DFT results

HSE06 predicts that the $\mathrm{B_{C}}$–$\mathrm{N_{C}}$ center in 3C-SiC (3C polytype, charge +1, spin 1/2, about Cs symmetry, nucleus: Si with 4 C at 1.88 to 1.90 Å, 4.76 Å from the atom with the most spin, mean of 2 alike) (remark: the isotropic part lacks core polarization) has a ²⁹Si isotropic hyperfine coupling constant of -1.64 MHz and an anisotropic ²⁹Si hyperfine constant b (A∥ = a + 2b) of -2.88 MHz.
PBEsol on HSE06 geometries gives the $\mathrm{Ga_{Si}}$–$\mathrm{K_{i}}$ center in alpha-quartz SiO$_2$ (charge +1, spin 1/2, about C1 symmetry, nucleus: Si with 4 O at 1.59 to 1.69 Å, 1.69 Å from the atom with the most spin) (remark: HSE06, which gave the structure, may spread the hole too far; the isotropic part lacks core polarization) a ²⁹Si isotropic hyperfine coupling constant of 21.7 MHz and an anisotropic ²⁹Si hyperfine constant b (A∥ = a + 2b) of -0.63 MHz.
DD-PBE0 on HSE06 geometries predicts that Ag on Si's site in zinc-blende SiGe (space group F-43m) (an ordered alloy, charge 0, spin 1/2, about Cs symmetry, nucleus: Si with 4 Ge at 2.37 to 2.41 Å, 2.37 Å from the atom with the most spin, mean of 2 alike) (remark: not the lowest state that a search found; not HSE06's ground state; may be spin-contaminated; sensitive to the k-mesh; rough, as it's sensitive to the k-mesh; the isotropic part lacks core polarization) has a ²⁹Si isotropic hyperfine coupling constant of -6.67 MHz and an anisotropic ²⁹Si hyperfine constant b (A∥ = a + 2b) of -4.05 MHz.
HSE06 predicts that a defect pair of substitutional Au and an interstitial vanadium atom in Si (charge -1, spin 3/2, about C3v symmetry, nucleus: Si with 4 Si at 2.32 to 2.43 Å and 1 V at 2.49 Å, 2.49 Å from the atom with the most spin, mean of 3 alike) (remark: sensitive to the k-mesh; the isotropic part lacks core polarization) has a ²⁹Si isotropic hyperfine coupling constant of 17.8 MHz and an anisotropic ²⁹Si hyperfine constant b (A∥ = a + 2b) of 0.73 MHz.
PBEsol on HSE06 geometries predicts that the $\mathrm{C_{N}}$–$\mathrm{Mg_{Si}}$ center in β-Si$_3$N$_4$ (space group P6$_3$/m) (charge 0, spin 1/2, on the N site with 3 Si at a mean 1.73 Å, about C1 symmetry, nucleus: Si with 4 N at 1.71 to 1.89 Å, 2.68 Å from the atom with the most spin) (remark: the isotropic part lacks core polarization) has a ²⁹Si isotropic hyperfine coupling constant of -18.7 MHz and an anisotropic ²⁹Si hyperfine constant b (A∥ = a + 2b) of -2.13 MHz.